| formula | system | method | remark | result |
|---|---|---|---|---|
| F diffusion along the coincidence interface of Rh(111) with N-terminated TiN(111) | matched at 16:13 surface cells, rotated by 13.9°, TiN strained by -0.4% and -0.4% | RPBE | the same calculation in r2SCAN missed its lab check; an idealized interface | energy of substitutional F above the most favourable F configuration there 0.19 eV; substitutional fluorine–rhodium vacancy pair energy relative to the most stable fluorine state there 0.00 eV |
| F diffusion along the Σ9 (221)[1-10] symmetric tilt grain boundary in fcc Rh | - | DFT-r2SCAN | this method missed its lab check | energy of substitutional F above the most favourable F configuration there 0.00 eV; substitutional fluorine–rhodium vacancy pair energy relative to the most stable fluorine state there 0.93 eV; relative energy of interstitial F, referenced to the most stable F state there 0.46 eV |